DFT results

HSE06 predicts that CuAuV2O6 (R3) (remark: doubtful: the cell and its end members may not have kept one structure) has a mixing enthalpy with respect to R$\bar{3}$ CuVO$_3$ and R$\bar{3}$ AuVO$_3$ of 26.65 meV per atom.